First-principles data

compound & case & functional & remark & quadrupole coupling C_Q of ⁷¹Ga [MHz] \\
\hline
amorphous InGaZnO4 of low density (4.75 g/cm³) & Ga atom (bonded to 4 O at 1.81 to 1.89 Å), defect-free, quenched sample 6 & r²SCAN with semicore states & such values missed their lab check; a learned potential made the glass & -19.7 \\